| Formula | System | Method | Remark | O-H stretching frequency in the harmonic approximation [1/cm] | O–H distance [Å] | QTAIM charge of H [e] |
|---|---|---|---|---|---|---|
| a-In-Ga-O (In:Ga = 2:1) containing an H_i defect | charge state -1, H forms a hydroxyl on an O with three In neighbours (2.16, 2.27, 2.32 Å), nearest other O 1.75 Å from H | DFT-r2SCAN | a learned potential made the glass; this method's wavenumbers just missed their lab check | 3192 | 0.991 | 0.60 |
| H at an interstitial site in amorphous In-Sn-Zn oxide (In:Sn:Zn = 3:1:2 at. ratio) | in charge state +1, bonded as H–O(In)2(Zn) with O–In 2.15, 2.19 Å and O–Zn 2.37 Å, next O 1.9 Å from H | DFT-r2SCAN | a learned potential made the glass; this method's wavenumbers just missed their lab check | 3294 | 0.989 | 0.63 |
| a-Ga-Zn-O (Ga:Zn = 1:1) containing an H_i defect | in charge state +1, bonded as H–O(Ga)2 with O–Ga distances 1.89, 2.15 Å, next O 1.65 Å from H | DFT-r2SCAN | a learned potential made the glass; this method's wavenumbers just missed their lab check | 3030 | 0.999 | 0.62 |
| hydrogen interstitial in a-In2O3 | charge state +1, H forms a hydroxyl on an O with three In neighbours (2.23, 2.31, 2.38 Å), nearest other O 1.92 Å from H | DFT-r2SCAN | a learned potential made the glass; this method's wavenumbers just missed their lab check | 3410 | 0.980 | 0.58 |
| interstitial H in amorphous In-Ga-Sn-Zn oxide (In:Ga:Sn:Zn = 2:1:1:2) | hydrogen forming a hydroxyl on oxygen bound to Sn, In and Zn at 2.20, 2.24 and 2.28 Å, closest other O 1.78 Å from H, charge state +1 | DFT-r2SCAN | a learned potential made the glass; this method's wavenumbers just missed their lab check | 3424 | 0.982 | 0.61 |
| a-In-Zn-O (In:Zn = 1:2) containing an H_i defect | charge state +1, H forms a hydroxyl on an O with three Zn neighbours (1.95, 1.97, 2.03 Å), nearest other O 1.52 Å from H | DFT-r2SCAN | a learned potential made the glass; this method's wavenumbers just missed their lab check | 2505 | 1.028 | 0.63 |
| a-In-W-O (In:W = 14:1) containing an H_i defect | charge state +1, H forms a hydroxyl on an O with three In neighbours (2.23, 2.23, 2.31 Å), nearest other O 2.36 Å from H | DFT-r2SCAN | a learned potential made the glass; this method's wavenumbers just missed their lab check | 3695 | 0.969 | 0.56 |
| interstitial H in amorphous In-Ga-Zn oxide (In:Ga:Zn = 3:2:1) | charge +1, as a hydroxyl whose O is bonded to Ga at 1.97 Å, In at 2.22 Å, In at 2.47 Å, with the next O 1.93 Å from H | DFT-r2SCAN | a learned potential made the glass; this method's wavenumbers just missed their lab check | 3545 | 0.975 | 0.60 |
| interstitial H in amorphous In-Ga-Zn oxide (In:Ga:Zn = 4:2:3) | charge -1, as a hydroxyl whose O is bonded to Zn at 1.99 Å, Zn at 2.06 Å, In at 2.30 Å, with the next O 2.12 Å from H | DFT-r2SCAN | a learned potential made the glass; this method's wavenumbers just missed their lab check | 3538 | 0.976 | 0.61 |
| interstitial H in amorphous InGaZnO4 | charge +1, as a hydroxyl whose O is bonded to Ga at 2.02 Å, In at 2.28 Å, In at 2.33 Å, with the next O 1.8 Å from H | DFT-r2SCAN | a learned potential made the glass; this method's wavenumbers just missed their lab check | 3372 | 0.983 | 0.61 |
| H at an interstitial site in amorphous In-Ga-Zn oxide (In:Ga:Zn = 1:1:2 at. ratio) | in charge state -1, bonded as H–O(Zn)2(In) with O–Zn 2.06, 2.13 Å and O–In 2.32 Å, next O 2.91 Å from H | DFT-r2SCAN | a learned potential made the glass; this method's wavenumbers just missed their lab check | 3733 | 0.967 | 0.58 |
| H at an interstitial site in amorphous In-Ga-Zn oxide (In:Ga:Zn = 5:1:6 at. ratio) | q = -1, hydroxyl, r(O–Zn) = 1.94 Å, r(O–In) = 2.14 Å, r(H···O) = 2.04 Å for the next-nearest O | DFT-r2SCAN | a learned potential made the glass; this method's wavenumbers just missed their lab check | 3535 | 0.976 | 0.59 |
| a-Ga-Zn-O (Ga:Zn = 1:5) containing an H_i defect | charge state +1, H forms a hydroxyl on an O with three Zn neighbours (2.02, 2.11, 2.12 Å), nearest other O 2.31 Å from H | DFT-r2SCAN | a learned potential made the glass; this method's wavenumbers just missed their lab check | 3700 | 0.968 | 0.56 |
| interstitial H in amorphous Ga-Zn oxide (Ga:Zn = 5:1) | charge -1, as a hydroxyl whose O is bonded to Ga at 1.90 Å, Ga at 1.97 Å, with the next O 2.15 Å from H | DFT-r2SCAN | a learned potential made the glass; this method's wavenumbers just missed their lab check | 3685 | 0.968 | 0.60 |
| H at an interstitial site in amorphous In-Ga-Zn oxide (In:Ga:Zn = 1:4:1 at. ratio) | q = -1, hydroxyl, r(O–Ga) = 1.82 Å, r(O–In) = 2.35 Å, r(H···O) = 1.65 Å for the next-nearest O | DFT-r2SCAN | a learned potential made the glass; this method's wavenumbers just missed their lab check | 3232 | 0.987 | 0.62 |
| H at an interstitial site in amorphous In-Ga-Zn oxide (In:Ga:Zn = 2:1:2 at. ratio) | in charge state -1, bonded as H–O(Zn)2(In) with O–Zn 2.04, 2.08 Å and O–In 2.26 Å, next O 1.64 Å from H | DFT-r2SCAN | a learned potential made the glass; this method's wavenumbers just missed their lab check | 3204 | 0.989 | 0.62 |